Simulation summary

SiO₂ (amorphous, Si:OH = 6:1, model formula Si₃₆O₇₅H₆), reaction Si-O + H2 → Si-H + H-O of one molecule with one Si-O bond, at a typical Si–O–Si linkage of 134°, breaking bond 1.61 Å, target Si bonded to 4 O, leaving O to 2 Si by r2SCAN on r2SCAN+rVV10 geometries (remark: not checked against measurements; the glass is a bond-switching model) -> initial-state energy (molecule next to the bond) referenced to the free gas and the bare glass -0.01 eV
Si₃₂P₄O₇₄ model of phosphosilicate glass with one phosphorus atom per eight silicon atoms, reaction Si-O + H2O → Si-OH + H-O of one molecule with one Si-O bond, at a typical Si–O–Si linkage of 137°, breaking bond 1.62 Å, target Si bonded to 4 O, leaving O to 2 Si by r2SCAN on r2SCAN+rVV10 geometries (remark: not checked against measurements; the glass is a bond-switching model; includes a lasting rearrangement of the glass) -> initial-state energy (molecule next to the bond) referenced to the free gas and the bare glass -0.28 eV